Calculated properties

At the r²SCAN level, YIn3Se6 (R3) shows a bulk modulus K of 65 GPa.